Simulation summary

1. α-cristobalite SiO2(101) at a single-silanol coverage of 4.9 groups/nm², etch step (*O)2SiF2 + COF2(g) → (*O)SiF3 + *OCOF (COF2 breaking the Si-O back bond; once the site has reacted with 1 HF), 1.63 nm² cell: HSE06-D3(BJ)//r2SCAN+rVV10 with a CCSD(T) cluster correction (remark: r2SCAN+rVV10 missed its lab check on barriers) activation energy from the adsorbed state 2.29 eV, saddle-point energy relative to the separated-reactant asymptote 1.88 eV, reverse barrier 2.06 eV